Computed values

According to r2SCAN meta-GGA, CoNi3Si4 (Pm) has a density of states N(E) averaged over approximately E_F ± 0.2 eV of 0.244 states/eV per atom.

According to SCAN, SnSi3C2Ge2 (Amm2) (external pressure of 3 GPa) has a density of states N(E) averaged over approximately E_F ± 0.2 eV of 0.198 states/eV per atom.

At the DFT (PBE) level, Nb2CSi (Pmmn) (fixed Zr2CSi cell) shows a density of states N(E) averaged over approximately E_F ± 0.2 eV of 0.562 states/eV per atom.

According to DFT (PBEsol), SrPbRu2O6 (I-42m) (biaxially strained by +1% in the (110) plane) has a density of states N(E) averaged over approximately E_F ± 0.2 eV of 0.535 states/eV per atom, a spin polarization near the Fermi level of -23.82 %, a highest spin moment of any atom of 0.833 μ_B, a strain energy of 2.364 meV per atom and a mean in-plane stress σ_∥ (positive = tensile) of 3.262 GPa.

At the LAK level, HfN (P63/mmc) (at 5 GPa) shows a density of states N(E) averaged over approximately E_F ± 0.2 eV of 0.242 states/eV per atom.

At the TPSS level, NiCu7 (Cmmm) (external pressure of 16 GPa) shows a density of states N(E) averaged over approximately E_F ± 0.2 eV of 0.351 states/eV per atom.

At the optB88-vdW level, HfPtTe4 (P2/m) (external pressure of 1 GPa) shows a density of states N(E) averaged over approximately E_F ± 0.2 eV of 0.382 states/eV per atom.

According to PBE+D3, AgGaSeTe (P3m1) has a density of states N(E) averaged over approximately E_F ± 0.2 eV of 0.362 states/eV per atom and an average electron speed at the Fermi level of 6.365 10⁵ m/s.

At the DFT (PBE) level, ordered MnP0.5As0.5 (Pmn2_1) (remark: doubtful: the average over energy may be far from the value at the Fermi level itself, and can even change the other way) shows a density of states N(E) averaged over approximately E_F ± 0.2 eV of 0.536 states/eV per atom.

At the r2SCAN meta-GGA level, C54 titanium digermanide (Fddd) shows a density of states N(E) averaged over approximately E_F ± 0.2 eV of 0.327 states/eV per atom.

At the PBE+D3(BJ) level, Ag2HgSi (F-43m) shows a density of states N(E) averaged over approximately E_F ± 0.2 eV of 0.467 states/eV per atom and an average electron speed at the Fermi level of 7.471 10⁵ m/s.

According to WC, ReFeCoNi (Pmmm) (remark: not the ground state) has a density of states N(E) averaged over approximately E_F ± 0.2 eV of 1.356 states/eV per atom, an average electron speed at the Fermi level of 2.288 10⁵ m/s, a spin polarization near the Fermi level of 7.04 % and a highest spin moment of any atom of 0.811 μ_B.